Computed values

* Ce-doped tetragonal ZrO$_{2}$ (P42/nmc) with 6.25% of the cation sites substituted, Zr$_{30}$Ce$_{2}$O$_{64}$ SQS supercell, one configuration, matched to the polar phase's (001) plane at +2% biaxial strain, own lowest-energy orientation: DFT (r2SCAN) (remark: the same calculation in r2SCAN+rVV10 missed its lab check; the tetragonal cell is distorted, and is tetragonal only on average) mean static dielectric constant at fixed strain 20.1, clamped out-of-plane static dielectric constant with the c axis lying in the film plane 21.9, lowest principal static κ at fixed strain 15.8, intermediate principal static κ at fixed strain 21.8, greatest principal value of the static relative permittivity tensor at zero strain change 22.7